First-principles data

Crystal, Symmetry, System, Functional, Result
Hf2Ti2NbN5, "I4mm, #107", -, DFT-r2SCAN, electronic density of states near the Fermi level (within about 0.2 eV) 0.339 states/eV per atom
AuInS2, "C2/m, #12", -, DFT-r2SCAN, electronic density of states near the Fermi level (within about 0.2 eV) 0.260 states/eV per atom; Fermi-surface average of v_F 4.842 10⁵ m/s
TaSnSe4, "P-6m2, #187", -, DFT (LDA), electronic density of states near the Fermi level (within about 0.2 eV) 0.535 states/eV per atom
La3Ag, "P6_3/mmc, #194", at p = 1 GPa, AM05, electronic density of states near the Fermi level (within about 0.2 eV) 1.225 states/eV per atom
NbMn2Al, "Fm-3m, #225", "+1% biaxial strain in (001), no Poisson relaxation", DFT-PBE, electronic density of states near the Fermi level (within about 0.2 eV) 0.775 states/eV per atom; Fermi-surface average of v_F 2.231 10⁵ m/s; spin polarization near the Fermi level -97.91 %; highest spin magnetic moment among all atomic sites 1.196 Bohr magnetons; E_strain 3.290 meV atom⁻¹; avg. in-plane stress (+ = tension) 4.190 GPa
platinum silicide, "P2_13, #198", -, DFT-r2SCAN, electronic density of states near the Fermi level (within about 0.2 eV) 0.172 states/eV per atom
ordered W0.5Mo0.5Al2, "F222, #22", -, DFT (LDA), electronic density of states near the Fermi level (within about 0.2 eV) 0.459 states/eV per atom
MnFeSi, "P6_3/mmc, #194", -, DFT-PBEsol, electronic density of states near the Fermi level (within about 0.2 eV) 0.719 states/eV per atom; spin polarization near the Fermi level -8.73 %; highest spin magnetic moment among all atomic sites 2.010 Bohr magnetons